Relaxed structures from a DFT study of Be on Si's site next to P on C's site in SiC (P63mc)

They can include metastable forms and reference structures, such as a clean host or a free molecule. Learned potentials proposed many of the starting structures, and made any amorphous part.

A periodic cell (BeC199PSi199, net moment 1 μB), relaxed in HSEsol:
400
Lattice="15.3109 0 0 -7.6554 13.2596 0 0 0 20.0429" pbc="T T T"
Si 6.125 0.001 -0.001
Si 9.187 0.001 -0.001
Si 7.655 2.653 -0.001
Si 6.124 5.305 -0.001
Si 4.593 7.956 -0.001
Si 7.655 7.956 -0.001
Si -3.062 10.608 -0.001
Si 0 10.608 -0.001
Si 3.063 10.608 -0.001
C 3.064 0 1.875
C 6.126 0.001 1.879
C 9.188 0.001 1.88
C -1.527 2.655 1.875
C 1.542 2.656 1.861
C 4.596 2.653 1.876
C 7.656 2.653 1.879
C 10.714 2.656 1.869
C 0.008 5.312 1.861
C 3.063 5.305 1.876
C 6.124 5.305 1.879
C 9.186 5.306 1.878
C 12.242 5.312 1.863
C -4.594 7.958 1.877
C -1.531 7.958 1.875
C 1.533 7.958 1.876
C 4.594 7.956 1.879
C 7.655 7.956 1.879
C -6.123 10.606 1.877
C -3.061 10.609 1.878
C 0.001 10.609 1.879
C 3.064 10.608 1.879
C 6.125 10.607 1.878
C 4.595 13.255 1.869
C 7.659 13.25 1.863
Si 0.024 1.757 2.466
Si 3.067 1.768 2.503
Si 6.125 1.769 2.505
Si 9.186 1.769 2.504
Si 12.238 1.762 2.473
Si -1.529 4.447 2.466
Si 1.532 4.421 2.503
Si 4.593 4.42 2.505
Si 7.655 4.421 2.505
Si 10.718 4.424 2.498
Si -3.062 7.078 2.501
Si 0.002 7.076 2.503
Si 3.062 7.072 2.505
Si 6.124 7.072 2.506
Si 9.186 7.074 2.505
Si -4.592 9.725 2.503
Si -1.53 9.725 2.505
Si 1.532 9.724 2.505
Si 4.594 9.723 2.505
Si 7.657 9.723 2.505
Si -6.12 12.373 2.501
Si -3.061 12.377 2.505
Si 0.001 12.377 2.506
Si 3.063 12.375 2.504
Si 6.128 12.374 2.498
C 0.032 1.75 4.339
C -1.531 4.457 4.339
C 3.066 1.767 4.383
C 6.127 1.769 4.39
C 9.19 1.771 4.392
C 12.236 1.761 4.362
C 1.529 4.419 4.386
C 4.592 4.42 4.391
C 7.655 4.421 4.391
C 10.717 4.424 4.387
C -3.063 7.078 4.387
C 0.001 7.076 4.383
C 3.061 7.071 4.391
C 6.124 7.072 4.392
C 9.186 7.074 4.391
C -4.591 9.726 4.388
C -1.529 9.726 4.39
C 1.532 9.726 4.39
C 4.594 9.723 4.391
C 7.657 9.723 4.391
C -6.12 12.372 4.387
C -3.06 12.377 4.39
C 0.004 12.378 4.392
C 3.067 12.378 4.392
C 6.127 12.374 4.387
Si -1.509 2.665 4.776
Si 3.065 0.003 5.012
Si 6.126 0.001 5.01
Si 9.19 0.002 5.012
Si 1.538 2.657 5.028
Si 4.592 2.65 5.009
Si 7.654 2.654 5.008
Si 10.718 2.661 5.005
Si -3.067 5.313 5.003
Si 0.008 5.308 5.028
Si 3.057 5.301 5.011
Si 6.121 5.303 5.011
Si 9.183 5.307 5.01
Si -4.594 7.961 5.009
Si -1.528 7.957 5.012
Si 1.529 7.956 5.009
Si 4.591 7.953 5.011
Si 7.654 7.955 5.011
Si -6.12 10.605 5.009
Si -3.06 10.61 5.01
Si 0.001 10.609 5.01
Si 3.062 10.606 5.008
Si 6.125 10.604 5.01
Si -7.65 13.252 5.003
Si 4.601 13.256 5.005
C 6.127 0 6.89
C 9.193 0.004 6.893
C 1.548 2.631 6.881
C 4.597 2.648 6.888
P -1.363 2.749 6.925
C 7.647 2.651 6.889
C 10.697 2.656 6.892
C -0.01 5.329 6.881
C 3.056 5.301 6.889
C 6.119 5.303 6.891
C 9.18 5.309 6.892
C -3.09 5.354 6.888
C -4.601 7.972 6.888
C -1.537 7.964 6.891
C 1.529 7.961 6.888
C 4.59 7.952 6.891
C 7.653 7.955 6.891
C -6.114 10.594 6.888
C -3.06 10.609 6.89
C 0.001 10.611 6.89
C 3.057 10.602 6.889
C 6.125 10.6 6.892
C -7.626 13.211 6.888
C 4.586 13.241 6.892
C -4.59 13.251 6.891
Si 1.541 0.898 7.522
Si 4.592 0.881 7.516
Si 7.654 0.883 7.519
Si 10.72 0.886 7.532
Si 3.051 3.528 7.516
Si 6.116 3.537 7.52
Si 9.161 3.543 7.522
Si -1.515 6.19 7.522
Si 1.519 6.182 7.516
Si 4.585 6.183 7.517
Si 7.646 6.189 7.518
Si 10.699 6.223 7.519
Si -3.062 8.845 7.517
Si -0.004 8.841 7.516
Si 3.059 8.833 7.52
Si 6.121 8.832 7.518
Si 9.185 8.839 7.518
Si -4.589 11.49 7.517
Si -1.531 11.492 7.517
Si 1.53 11.492 7.519
Si 4.586 11.466 7.522
Si 7.676 11.459 7.519
Si 13.81 0.702 7.598
Si 12.106 3.654 7.598
Be 0.347 3.737 7.672
C 1.529 0.878 9.409
C 4.592 0.882 9.403
C 7.655 0.884 9.404
C 10.72 0.886 9.414
C 13.781 0.856 9.447
C 0.013 3.544 9.432
C 3.06 3.532 9.402
C 6.121 3.535 9.404
C 9.18 3.536 9.406
C 12.224 3.552 9.447
C -1.537 6.19 9.409
C 1.526 6.188 9.402
C 4.588 6.185 9.402
C 7.65 6.187 9.403
C 10.711 6.194 9.405
C -3.065 8.841 9.404
C -0.002 8.84 9.403
C 3.059 8.838 9.404
C 6.121 8.836 9.403
C 9.183 8.838 9.404
C -4.594 11.49 9.404
C -1.532 11.492 9.403
C 1.531 11.492 9.404
C 4.59 11.486 9.406
C 7.657 11.483 9.405
Si 3.06 0 10.023
Si 6.122 -0.001 10.022
Si 9.184 -0.001 10.026
Si -1.508 2.666 10.015
Si 1.514 2.655 10.02
Si 4.586 2.65 10.022
Si 7.648 2.651 10.025
Si 10.704 2.651 10.047
Si -3.066 5.323 10.044
Si -0.006 5.288 10.02
Si 3.053 5.299 10.019
Si 6.118 5.303 10.022
Si 9.181 5.307 10.025
Si -4.595 7.96 10.026
Si -1.533 7.955 10.023
Si 1.526 7.951 10.022
Si 4.589 7.952 10.022
Si 7.653 7.954 10.023
Si -6.122 10.604 10.026
Si -3.063 10.608 10.023
Si -0.002 10.606 10.022
Si 3.058 10.603 10.025
Si 6.124 10.602 10.025
Si -7.641 13.247 10.044
Si 4.586 13.249 10.047
C 6.124 0 11.902
C 9.184 -0.001 11.905
C 1.535 2.646 11.91
C 10.71 2.65 11.917
C 13.774 2.649 11.902
C 4.592 2.65 11.902
C 7.653 2.651 11.904
C -3.066 5.31 11.916
C -0.004 5.311 11.91
C 3.059 5.302 11.9
C 6.121 5.303 11.902
C 9.184 5.304 11.904
C -4.595 7.957 11.905
C -1.533 7.958 11.904
C 1.528 7.956 11.902
C 4.591 7.954 11.902
C 7.653 7.955 11.902
C -6.124 10.606 11.905
C -3.063 10.608 11.902
C -0.001 10.608 11.902
C 3.06 10.606 11.904
C 6.123 10.606 11.904
C -7.652 13.254 11.916
C -4.592 13.257 11.904
C 4.587 13.255 11.917
Si 0 1.769 12.529
Si 3.061 1.766 12.531
Si 6.121 1.767 12.529
Si 9.181 1.766 12.536
Si 12.248 1.768 12.534
Si -1.53 4.42 12.529
Si 1.526 4.417 12.526
Si 4.589 4.418 12.527
Si 7.652 4.42 12.529
Si 10.714 4.422 12.535
Si -3.063 7.077 12.535
Si -0.003 7.072 12.531
Si 3.058 7.069 12.527
Si 6.121 7.071 12.528
Si 9.185 7.072 12.529
Si -4.593 9.724 12.53
Si -1.532 9.724 12.529
Si 1.528 9.722 12.529
Si 4.591 9.721 12.529
Si 7.655 9.722 12.529
Si -6.121 12.373 12.535
Si -3.063 12.375 12.529
Si -0.003 12.375 12.529
Si 3.057 12.372 12.536
Si 6.124 12.372 12.535
C -0.002 1.767 14.415
C 3.063 1.766 14.416
C 6.123 1.767 14.414
C 9.183 1.767 14.418
C 12.246 1.767 14.418
C -1.533 4.419 14.415
C 1.53 4.42 14.413
C 4.592 4.419 14.412
C 7.654 4.419 14.414
C 10.715 4.42 14.417
C -3.063 7.074 14.418
C -0.001 7.074 14.416
C 3.061 7.072 14.412
C 6.123 7.071 14.413
C 9.185 7.072 14.414
C -4.593 9.724 14.415
C -1.532 9.725 14.414
C 1.53 9.724 14.414
C 4.592 9.723 14.414
C 7.655 9.723 14.414
C -6.123 12.374 14.418
C -3.062 12.375 14.414
C -0.001 12.375 14.414
C 3.059 12.374 14.418
C 6.123 12.374 14.417
Si 0 0 15.032
Si 3.064 0 15.034
Si 6.124 0 15.033
Si 9.184 -0.001 15.035
Si 12.247 -0.001 15.034
Si -1.532 2.652 15.032
Si 1.531 2.652 15.03
Si 4.593 2.651 15.032
Si 7.653 2.652 15.033
Si 10.716 2.651 15.034
Si -3.063 5.305 15.032
Si 0 5.304 15.03
Si 3.061 5.303 15.029
Si 6.122 5.303 15.031
Si 9.184 5.304 15.033
Si -4.594 7.957 15.033
Si -1.531 7.958 15.034
Si 1.53 7.956 15.032
Si 4.591 7.955 15.031
Si 7.654 7.955 15.032
Si -6.124 10.607 15.033
Si -3.062 10.608 15.033
Si -0.001 10.608 15.033
Si 3.06 10.606 15.033
Si 6.123 10.606 15.033
C 0 -0.001 16.911
C 3.063 -0.001 16.912
C 6.125 0 16.912
C 9.185 0 16.914
C 12.248 -0.001 16.912
C -1.532 2.652 16.911
C 1.532 2.652 16.91
C 4.594 2.652 16.911
C 7.654 2.652 16.912
C 10.716 2.652 16.912
C -3.063 5.305 16.911
C 0 5.305 16.91
C 3.063 5.305 16.909
C 6.124 5.304 16.911
C 9.185 5.305 16.911
C -4.594 7.957 16.912
C -1.531 7.958 16.912
C 1.531 7.957 16.911
C 4.593 7.956 16.911
C 7.655 7.956 16.912
C -6.124 10.607 16.912
C -3.062 10.608 16.912
C 0 10.608 16.912
C 3.061 10.607 16.912
C 6.124 10.606 16.911
Si 1.532 0.884 17.535
Si 4.594 0.884 17.538
Si 7.655 0.884 17.539
Si 10.717 0.884 17.537
Si 13.78 0.884 17.535
Si 0.001 3.537 17.533
Si 3.064 3.537 17.534
Si 6.124 3.537 17.538
Si 9.185 3.537 17.536
Si 12.248 3.537 17.535
Si -1.531 6.189 17.535
Si 1.532 6.189 17.534
Si 4.593 6.188 17.537
Si 7.654 6.188 17.537
Si 10.716 6.189 17.535
Si -3.063 8.841 17.538
Si 0 8.84 17.538
Si 3.062 8.84 17.538
Si 6.124 8.839 17.537
Si 9.186 8.84 17.538
Si -4.593 11.491 17.538
Si -1.531 11.492 17.538
Si 1.531 11.491 17.539
Si 4.593 11.49 17.536
Si 7.655 11.49 17.535
C 1.533 0.884 19.418
C 4.595 0.885 19.423
C 7.656 0.885 19.424
C 10.718 0.884 19.422
C 13.781 0.884 19.419
C 0.002 3.537 19.417
C 3.066 3.538 19.417
C 6.125 3.537 19.423
C 9.185 3.538 19.421
C 12.249 3.537 19.419
C -1.531 6.19 19.418
C 1.535 6.191 19.417
C 4.594 6.189 19.422
C 7.654 6.189 19.423
C 10.714 6.19 19.418
C -3.063 8.841 19.422
C 0.001 8.841 19.423
C 3.063 8.841 19.423
C 6.124 8.839 19.423
C 9.186 8.84 19.423
C -4.593 11.491 19.422
C -1.53 11.492 19.423
C 1.532 11.492 19.424
C 4.594 11.49 19.421
C 7.656 11.488 19.418
Si 3.063 0 20.04
Si -1.529 2.653 20.032
Si 1.537 2.655 20.03
Si 4.595 2.653 20.04
Si 10.716 2.655 20.033
Si -3.065 5.309 20.03
Si 0.005 5.308 20.03
Si 3.063 5.305 20.04
Si 9.185 5.306 20.04
Si -4.594 7.957 20.04
Si -1.531 7.957 20.04
Si 1.532 7.957 20.04
Si -6.124 10.607 20.04
Si 6.125 10.606 20.04
Si -7.653 13.255 20.03
Si 4.594 13.257 20.033

A periodic cell (BeC199PSi199, charge -1), relaxed in HSEsol:
400
Lattice="15.3109 0 0 -7.6554 13.2596 0 0 0 20.0429" pbc="T T T"
Si 3.062 0.001 -0.001
Si 6.123 0.001 0.001
Si 9.186 0 -0.001
Si 4.593 2.654 -0.001
Si 7.654 2.653 -0.001
Si 3.062 5.305 0
Si 6.123 5.305 0.001
Si 9.185 5.305 -0.002
Si -4.594 7.957 -0.001
Si -1.531 7.956 -0.001
Si 1.531 7.956 0
Si 4.593 7.955 0.001
Si 7.655 7.956 0
Si -6.125 10.607 -0.001
Si -3.063 10.608 0.001
Si -0.001 10.607 0.001
Si 3.062 10.607 -0.001
Si 6.124 10.607 -0.002
C 3.062 0 1.876
C 6.124 0 1.878
C 9.186 0 1.878
C -1.53 2.653 1.875
C 1.539 2.656 1.864
C 4.594 2.653 1.876
C 7.654 2.653 1.878
C 10.71 2.656 1.866
C 0.007 5.31 1.864
C 3.062 5.305 1.878
C 6.124 5.305 1.879
C 9.185 5.305 1.878
C 12.242 5.31 1.865
C -4.595 7.957 1.877
C -1.531 7.957 1.876
C 1.532 7.957 1.876
C 4.593 7.956 1.879
C 7.655 7.956 1.879
C -6.124 10.607 1.878
C -3.062 10.608 1.878
C 0 10.608 1.878
C 3.062 10.607 1.878
C 6.124 10.607 1.878
C 4.592 13.253 1.866
C 7.657 13.252 1.865
Si 0.021 1.76 2.478
Si 3.064 1.769 2.509
Si 6.122 1.769 2.507
Si 9.184 1.769 2.504
Si 12.234 1.76 2.474
Si -1.528 4.443 2.478
Si 1.53 4.42 2.512
Si 4.591 4.42 2.509
Si 7.654 4.421 2.507
Si 10.717 4.422 2.501
Si -3.062 7.075 2.505
Si 0.001 7.074 2.509
Si 3.06 7.071 2.509
Si 6.123 7.072 2.508
Si 9.186 7.073 2.507
Si -4.593 9.724 2.506
Si -1.531 9.723 2.508
Si 1.53 9.722 2.507
Si 4.593 9.723 2.507
Si 7.656 9.724 2.507
Si -6.122 12.375 2.505
Si -3.063 12.376 2.508
Si -0.001 12.376 2.507
Si 3.061 12.374 2.504
Si 6.125 12.376 2.501
C 0.026 1.754 4.348
C -1.531 4.451 4.347
C 3.064 1.768 4.384
C 6.124 1.768 4.389
C 9.184 1.769 4.39
C 12.224 1.754 4.35
C 1.53 4.42 4.39
C 4.593 4.42 4.391
C 7.654 4.421 4.392
C 10.716 4.422 4.388
C -3.064 7.075 4.389
C 0.001 7.074 4.384
C 3.061 7.072 4.391
C 6.124 7.072 4.392
C 9.186 7.073 4.391
C -4.592 9.725 4.389
C -1.532 9.724 4.391
C 1.53 9.725 4.389
C 4.593 9.723 4.392
C 7.656 9.724 4.392
C -6.123 12.373 4.389
C -3.063 12.376 4.391
C 0 12.376 4.391
C 3.061 12.374 4.389
C 6.124 12.375 4.388
Si -1.528 2.655 4.801
Si 3.062 0.007 5.016
Si 6.123 0.001 5.011
Si 9.186 0 5.011
Si 4.59 2.651 5.016
Si 7.651 2.652 5.011
Si 10.713 2.656 5.007
Si -3.063 5.308 5.009
Si 3.056 5.301 5.019
Si 6.12 5.303 5.014
Si 9.184 5.305 5.012
Si -4.592 7.959 5.011
Si -1.526 7.953 5.016
Si 1.528 7.955 5.016
Si 4.59 7.954 5.013
Si 7.654 7.956 5.012
Si -6.122 10.608 5.011
Si -3.061 10.609 5.012
Si -0.001 10.607 5.011
Si 3.059 10.605 5.011
Si 6.124 10.606 5.012
Si -7.653 13.258 5.009
Si 4.593 13.255 5.007
Si 1.537 2.661 5.052
Si 0.01 5.306 5.052
C 6.124 -0.001 6.89
C 9.185 0 6.892
C 1.583 2.645 6.891
P -1.39 2.735 6.929
C 4.611 2.655 6.892
C 7.645 2.652 6.89
C 10.675 2.652 6.891
C -3.087 5.347 6.89
C 3.065 5.307 6.892
C 6.124 5.306 6.892
C 9.181 5.308 6.893
C 0.019 5.354 6.89
C -4.599 7.97 6.889
C -1.537 7.96 6.893
C 1.541 7.971 6.891
C 4.594 7.956 6.892
C 7.655 7.956 6.892
C -6.115 10.596 6.889
C -3.062 10.608 6.891
C -0.002 10.609 6.89
C 3.056 10.6 6.89
C 6.125 10.602 6.893
C -7.631 13.218 6.89
C 4.571 13.224 6.891
C -4.593 13.253 6.893
Si 1.536 0.922 7.518
Si 4.59 0.888 7.514
Si 7.651 0.884 7.517
Si 10.714 0.883 7.526
Si 3.054 3.523 7.508
Si 6.12 3.536 7.517
Si 9.156 3.537 7.519
Si -1.496 6.174 7.517
Si 1.515 6.188 7.508
Si 4.586 6.184 7.516
Si 7.65 6.189 7.518
Si 10.706 6.216 7.517
Si -3.059 8.842 7.516
Si 0.001 8.835 7.514
Si 3.059 8.837 7.517
Si 6.122 8.835 7.518
Si 9.187 8.841 7.518
Si -4.59 11.495 7.517
Si -1.532 11.492 7.516
Si 1.528 11.489 7.517
Si 4.579 11.466 7.518
Si 7.674 11.469 7.517
Si 13.784 0.71 7.581
Si 12.099 3.628 7.581
Be 0.269 3.692 7.629
C 1.529 0.885 9.409
C 4.593 0.884 9.403
C 7.654 0.884 9.404
C 10.718 0.885 9.412
C 13.777 0.856 9.441
C 3.067 3.535 9.403
C 6.124 3.536 9.404
C 9.18 3.536 9.406
C 12.222 3.548 9.441
C -1.532 6.187 9.409
C 1.532 6.193 9.403
C 4.593 6.188 9.403
C 7.653 6.189 9.404
C 10.713 6.194 9.405
C -3.063 8.841 9.404
C -0.001 8.84 9.402
C 3.062 8.84 9.405
C 6.124 8.838 9.404
C 9.186 8.84 9.404
C -4.593 11.492 9.404
C -1.531 11.492 9.403
C 1.53 11.492 9.404
C 4.589 11.487 9.406
C 7.658 11.486 9.405
C 0.019 3.548 9.452
Si 3.056 0.005 10.019
Si 6.12 0.001 10.02
Si 9.184 -0.001 10.023
Si -1.498 2.672 10.001
Si 1.513 2.67 10.016
Si 4.586 2.655 10.019
Si 7.649 2.653 10.023
Si 10.707 2.653 10.042
Si -3.061 5.318 10.035
Si 0.006 5.28 10.016
Si 3.055 5.3 10.013
Si 6.12 5.304 10.02
Si 9.184 5.306 10.022
Si -1.53 7.949 10.019
Si 1.529 7.949 10.019
Si -4.593 7.959 10.023
Si 4.591 7.953 10.02
Si 7.655 7.956 10.021
Si -6.122 10.607 10.023
Si -3.063 10.608 10.02
Si -0.002 10.605 10.02
Si 3.059 10.603 10.023
Si 6.125 10.606 10.022
Si -7.643 13.255 10.035
Si 4.588 13.252 10.041
C 3.064 -0.001 11.904
C 6.124 0 11.902
C 9.184 -0.001 11.905
C 1.54 2.647 11.913
C 10.711 2.65 11.915
C 13.773 2.649 11.901
C 4.594 2.651 11.903
C 7.654 2.651 11.904
C -3.064 5.309 11.912
C 0 5.316 11.913
C 3.061 5.304 11.9
C 6.123 5.304 11.902
C 9.185 5.304 11.903
C -4.594 7.957 11.904
C -1.532 7.959 11.903
C 1.53 7.958 11.903
C 4.592 7.956 11.902
C 7.655 7.956 11.902
C -6.124 10.608 11.904
C -3.062 10.608 11.902
C -0.001 10.608 11.902
C 3.06 10.608 11.904
C 6.124 10.607 11.903
C -7.652 13.256 11.913
C 4.587 13.256 11.916
Si 0.002 1.774 12.524
Si 3.061 1.768 12.53
Si 6.121 1.768 12.527
Si 9.182 1.767 12.533
Si 12.251 1.77 12.53
Si -1.526 4.42 12.524
Si 1.527 4.418 12.524
Si 4.589 4.419 12.524
Si 7.653 4.42 12.527
Si 10.718 4.422 12.531
Si -3.06 7.075 12.531
Si -0.001 7.072 12.53
Si 3.059 7.07 12.525
Si 6.122 7.071 12.526
Si 9.186 7.073 12.527
Si -4.593 9.725 12.528
Si -1.532 9.723 12.526
Si 1.529 9.722 12.527
Si 4.592 9.723 12.527
Si 7.655 9.724 12.527
Si -6.121 12.377 12.531
Si -3.063 12.376 12.526
Si -0.003 12.375 12.527
Si 3.058 12.374 12.533
Si 6.125 12.376 12.531
C -0.001 1.768 14.414
C 3.065 1.766 14.418
C 6.124 1.767 14.414
C 9.184 1.767 14.418
C 12.247 1.767 14.417
C -1.532 4.42 14.414
C 1.531 4.421 14.415
C 4.593 4.42 14.413
C 7.654 4.42 14.414
C 10.716 4.421 14.416
C -3.063 7.074 14.417
C -0.001 7.076 14.418
C 3.061 7.073 14.413
C 6.124 7.072 14.413
C 9.186 7.073 14.413
C -4.593 9.724 14.414
C -1.532 9.725 14.414
C 1.53 9.725 14.414
C 4.592 9.724 14.414
C 7.655 9.724 14.414
C -6.123 12.375 14.417
C -3.062 12.375 14.414
C -0.001 12.375 14.414
C 3.059 12.375 14.418
C 6.124 12.375 14.416
Si 0 0.001 15.03
Si 3.064 0 15.033
Si 6.123 0 15.032
Si 9.184 -0.001 15.034
Si 12.247 0 15.032
Si -1.531 2.653 15.03
Si 1.531 2.652 15.028
Si 4.593 2.652 15.032
Si 7.653 2.652 15.032
Si 10.717 2.652 15.032
Si -3.061 5.304 15.03
Si 0 5.305 15.028
Si 3.061 5.304 15.029
Si 6.123 5.304 15.03
Si 9.185 5.305 15.031
Si -4.593 7.957 15.032
Si -1.531 7.958 15.033
Si 1.53 7.957 15.032
Si 4.592 7.956 15.03
Si 7.655 7.956 15.031
Si -6.124 10.608 15.032
Si -3.062 10.608 15.032
Si -0.001 10.608 15.032
Si 3.06 10.607 15.032
Si 6.124 10.607 15.031
C 0 -0.001 16.911
C 3.063 -0.001 16.913
C 6.124 0 16.912
C 9.185 0 16.913
C 12.248 -0.001 16.912
C -1.532 2.652 16.91
C 1.531 2.652 16.91
C 4.594 2.653 16.912
C 7.654 2.653 16.912
C 10.716 2.653 16.912
C -3.063 5.305 16.911
C 0 5.305 16.91
C 3.063 5.305 16.91
C 6.124 5.305 16.911
C 9.185 5.305 16.91
C -4.594 7.957 16.911
C -1.532 7.958 16.913
C 1.531 7.957 16.912
C 4.593 7.956 16.911
C 7.655 7.956 16.911
C -6.124 10.607 16.911
C -3.063 10.608 16.912
C -0.001 10.608 16.912
C 3.061 10.607 16.912
C 6.124 10.606 16.91
Si 1.531 0.885 17.536
Si 4.593 0.885 17.538
Si 7.654 0.885 17.539
Si 10.716 0.884 17.536
Si 13.78 0.885 17.535
Si 0 3.537 17.534
Si 3.063 3.537 17.535
Si 6.124 3.537 17.538
Si 9.184 3.537 17.536
Si 12.249 3.537 17.535
Si -1.531 6.189 17.536
Si 1.532 6.189 17.535
Si 4.593 6.188 17.538
Si 7.654 6.189 17.538
Si 10.716 6.189 17.535
Si -3.063 8.84 17.538
Si 0 8.84 17.538
Si 3.062 8.839 17.538
Si 6.124 8.839 17.538
Si 9.186 8.84 17.538
Si -4.594 11.492 17.538
Si -1.532 11.492 17.539
Si 1.53 11.491 17.539
Si 4.593 11.49 17.536
Si 7.655 11.491 17.535
C 1.532 0.884 19.419
C 4.593 0.885 19.423
C 7.655 0.885 19.423
C 10.717 0.884 19.42
C 13.78 0.884 19.419
C 0.001 3.537 19.418
C 3.065 3.538 19.418
C 6.124 3.537 19.422
C 9.183 3.538 19.419
C 12.248 3.537 19.419
C -1.531 6.189 19.419
C 1.534 6.19 19.418
C 4.593 6.189 19.423
C 7.654 6.189 19.423
C 10.714 6.19 19.418
C -3.063 8.84 19.423
C 0 8.84 19.423
C 3.062 8.84 19.423
C 6.124 8.839 19.423
C 9.185 8.84 19.423
C -4.594 11.491 19.423
C -1.532 11.492 19.423
C 1.531 11.492 19.424
C 4.593 11.489 19.419
C 7.655 11.489 19.419
Si -1.53 2.653 20.037
Si 1.535 2.655 20.036
Si 10.714 2.655 20.034
Si -3.065 5.307 20.034
Si 0.004 5.307 20.036
Si -7.655 13.256 20.034
Si 4.593 13.256 20.034
